Si, S_Si–O_i complex, charge +2, Cs symmetry, local vibrational mode: the 2nd highest of 2, mainly a stretch of Si-O
functional: RPBE at r2SCAN's lattice
harmonic wavenumber for a supercell of 64 lattice sites with single-k-point sampling: 623 cm-1

(101)-oriented alpha-cristobalite SiO2 with 4.9 Q3 Si-OH surface sites per nm², band of the antisymmetric Hf-Cl stretch of Cl bonded to Hf (mixed with the torsion of OH bonded to Si; one mode per cell) at the reacting site before the step O-HfCl3* + N2H4 → O-HfCl2(NHNH2)* + HCl (earlier: HfCl4 binds at O-H and loses Cl as HCl), lateral cell size 1.6 nm²
functional: DFT-PBEsol
remark: such values missed their lab check in r2SCAN+rVV10; less sure, as it couples to atoms that were held
harmonic vibrational frequency: 343 cm-1